First-principles data

| compound | case | functional | remark | highest thermodynamically stable charge state [e] |
|---|---|---|---|---|
| rhombohedral barium titanium oxide | Ir(Ti) defect | r2SCAN with HSE06 band edges | the carriers may be the host's own; a charge may not be stable | 5 |